First-principles data

Calculations on an O atom (bonded to H and C, and to Hf of the surface) of intact adsorbed EtOH on hydroxylated m-HfO2(-111) surface with terminal OH, bridging OH and H2O coverages of 2.3, 2.3 and 2.3 nm⁻² (surface coverage 0.76 nm⁻²) with HSE06 ΔSCF on r2SCAN+rVV10 geometries (remark: its lab check passed, but had no case like this) yield a core-level O 1s binding energy (from the vacuum level of the adsorbate-free surface, calibrated to one measured line) of 538.40 eV and a core-level O 1s binding-energy shift (relative to the substrate's own line) of 3.68 eV.
Calculations on a surface O atom (bonded to H and Si, and to Co of the adsorbate; donating an H bond to O; 0.1 Å below the adsorbate-free surface's top heavy atom) beside the adsorbed product of the step O-Co(C5H5)* + H2S → O-Co(SH)* + CpH (earlier: CoCp2 binds at O-H and loses Cp as CpH) on OH-terminated α-cristobalite SiO2(101) bearing 4.9 single Si–OH groups per square nanometer (surface coverage 0.61 nm⁻²) with r2SCAN ΔSCF on r2SCAN+rVV10 geometries (remark: its lab check passed, but had no case like this; the product may have lower forms) yield a core-level O 1s binding energy (from the vacuum level of the adsorbate-free surface, calibrated to one measured line) of 539.37 eV, a core-level O 1s binding-energy shift (relative to the substrate's own line) of 1.40 eV, an initial-state part of the O 1s shift (relative to the substrate's own line) of 1.25 eV and a final-state (screening) part of the O 1s shift (relative to the substrate's own line) of 0.15 eV.
Calculations on a surface O atom (bonded to 3 Al, and to Hf of the adsorbate; 2.4 Å below the adsorbate-free surface's top heavy atom) beside the adsorbed product of the step O-H* + Hf(NEtMe)4 → O-Hf(NEtMe)3* + HNEtMe on chlorinated α-Al2O3(0001), with 5.1 terminal Cl and 5.1 bridging OH per nm² (surface coverage 0.73 nm⁻²) with PBEsol ΔSCF on r2SCAN+rVV10 geometries (remark: its lab check passed, but had no case like this; the product may have lower forms) yield a core-level O 1s binding energy (from the vacuum level of the adsorbate-free surface, calibrated to one measured line) of 537.72 eV and a core-level O 1s binding-energy shift (relative to the substrate's own line) of -0.32 eV.